Calculations on a surface Ga atom (bonded to 3 O, and to Cl of the adsorbate; 0.1 Å below the adsorbate-free surface's top heavy atom; Ga-O 1.81 to 1.87 Å, Ga-adsorbate Cl 2.31 Å) beside reacted SiMe3Cl (split into C3H9Si (on O) and Cl (on Ga)) on clean β-Ga2O3(010) slab (coverage 0.73 per nm²) with r2SCAN ΔSCF on r2SCAN+rVV10 geometries (remark: its lab check passed, but had no case like this; the surface is metastable, as it has a lower form; other products may be lower) yield a Ga 2p3/2 core-level shift with respect to the substrate line of 0.89 eV, an initial-state Ga 2p3/2 chemical shift referenced to the substrate signal of 0.96 eV and a final-state contribution to the Ga 2p3/2 core-level shift relative to the substrate peak of -0.07 eV.